{"compound": "Y2PdPtSb2", "space_group": "Pm", "method": "r2SCAN", "heat of formation [eV atom⁻¹]": -1.30}
{"compound": "ordered SnSe0.5S1.5", "space_group": "Cm", "method": "r²SCAN+rVV10", "heat of formation [eV atom⁻¹]": -0.49}
{"compound": "Ba4NpHf3O12", "space_group": "Im-3m", "method": "r²SCAN+U", "heat of formation [eV atom⁻¹]": -3.64}
{"compound": "Mg5Zn6Al", "space_group": "Immm", "method": "r2SCAN", "heat of formation [eV atom⁻¹]": -0.04}